Computed values

Compound  Case  Functional  Remark  Result
Hf substituting for Zr at the 180° domain wall on (100) in ferroelectric orthorhombic (Pca2_1) ZrO₂  tetragonal mode in phase across the wall, in-register polar layers, 0 charge state, defect position (0, 0, 0) in nonpolar parent cell units, one defect every 51 Å² of wall, non-crossing wall motion (O within its cation tetrahedron)  HSE06 on r2SCAN+rVV10 geometries  not checked against measurements; the fixed cell favours places midway through a step; depends on the cell's width  barrier to the wall stepping through the defect in the more favourable direction 0.249 eV; barrier to the wall stepping through the defect in the less favourable direction 0.250 eV; overall DW propagation barrier across the defect site (easier direction) 0.256 eV; highest overall energy barrier for domain-wall motion past the defect in the harder direction 0.256 eV
bare RuAl(110)  Cl atom (bonded to Mo, and to Ru of the surface) of intact adsorbed MoOCl4, coverage 1.00 per nm²  RPBE ΔSCF on r2SCAN+rVV10 geometries  not checked against measurements; at best metastable, as a reacted form is lower  chemical shift of the chlorine 2p3/2 binding energy relative to chlorine bonded to molybdenum in MoOCl₄ vapour, corrected by adding the work function of the adsorbate-free surface -2.73 eV